HSE06 hybrid DFT gives a defect pair of Ge on a lattice site and a monovacancy in diamond cubic elemental silicon (charge +1, spin 1/2, about Cs symmetry, nucleus: Si with 4 Si at 2.35 to 2.36 Å, 3.84 Å from the atom with the most spin) (remark: sensitive to the k-mesh; the isotropic part lacks core polarization) a principal ²⁹Si hyperfine value (smallest in size) of -22.2 MHz, a principal ²⁹Si hyperfine value (middle in size) of -23.1 MHz and a principal ²⁹Si hyperfine value (largest in size) of -37.1 MHz.